DFT results

According to SCAN+rVV10, Cu<sub>4</sub>Ba<sub>3</sub>P<sub>4</sub> (P-3m1) has a density of states within about 0.4 eV of the Fermi level of 0.402 states/eV per atom. At the r2SCAN level, a N atom occupying a C lattice site (site 2 of 3) in NbSi<sub>4</sub>C<sub>5</sub> (I-4m2) (1 of 25 replaced) shows a density of states within about 0.4 eV of the Fermi level of 0.309 states/eV per atom. According to MS-PBEl, a Ga atom occupying a Zn lattice site (6-fold site) in Zn<sub>2</sub>Ta (P6<sub>3</sub>/mmc) (Ga doping level: 12.5%) has a density of states within about 0.4 eV of the Fermi level of 0.411 states/eV per atom. According to r2SCAN+SOC, HgZnMg<sub>2</sub>F<sub>4</sub> (P2/m) has a density of states within about 0.4 eV of the Fermi level of 0.116 states/eV per atom. According to PBEsol, neutral antisite Ru on the Pt sublattice (next to 8 Al and 2 Cu) in Al<sub>8</sub>CuPt<sub>2</sub>Ru (P422) (supercell of 24 atoms) has a density of states within about 0.4 eV of the Fermi level of 0.432 states/eV per atom. At the HSE06 level, an In atom occupying a Ge lattice site in Mn<sub>3</sub>Ge (P6<sub>3</sub>/mmc) (In doping level: 25%) shows a density of states within about 0.4 eV of the Fermi level of 0.485 states/eV per atom, a spin polarisation near the Fermi level of -52.37 %, a net spin moment of the cell of 51 μB and a largest spin moment on one atom of 4.356 μB. According to r2SCAN+D3(BJ), ScHfTi2Sb2 (I4mm) has a density of states within about 0.4 eV of the Fermi level of 0.757 states/eV per atom. At the r2SCAN level, a Cr atom occupying a vanadium lattice site in tetragonal spinel V<sub>2</sub>ZnO<sub>4</sub> (1 of 8 replaced) shows a density of states within about 0.4 eV of the Fermi level of 0.194 states/eV per atom, a spin polarisation near the Fermi level of -9.99 %, a net spin moment of the cell of 1 μB and a largest spin moment on one atom of 2.538 μB. At the PBEsol level, La11ZrZn12Sn12 (P-31m) shows a density of states within about 0.4 eV of the Fermi level of 0.333 states/eV per atom. According to PBEsol, Al<sub>2</sub>Cu<sub>2</sub>Ca (I4/mmm) has a density of states within about 0.4 eV of the Fermi level of 0.493 states/eV per atom. According to optB88-vdW, Pt substituting for Cu (6-fold site) in LaCu7O12 (Im-3) (1 in 14) has a density of states within about 0.4 eV of the Fermi level of 0.495 states/eV per atom. At the r2SCAN+SOC level, a neutral Nb vacancy in HfTa2Nb2C5 (R-3m) (40-atom cell) shows a density of states within about 0.4 eV of the Fermi level of 0.269 states/eV per atom. According to HSE06, an In atom occupying an Ag lattice site in AgLa<sub>4</sub>Mg<sub>3</sub> (P4/mmm) (1 of 4 replaced) has a density of states within about 0.4 eV of the Fermi level of 0.859 states/eV per atom. At the vdW-DF-cx level, ScMg<sub>7</sub> (I4/mmm) shows a density of states within about 0.4 eV of the Fermi level of 0.559 states/eV per atom. At the LDA level, ZrTiF6 (R-3m) shows a density of states within about 0.4 eV of the Fermi level of 0.471 states/eV per atom and a largest spin moment on one atom of 1.314 μB. At the SOGGA11 level, the neutral Ba self-interstitial in Sr<sub>15</sub>Ba (P4/mmm) (supercell of 32 atoms) shows a density of states within about 0.4 eV of the Fermi level of 1.323 states/eV per atom.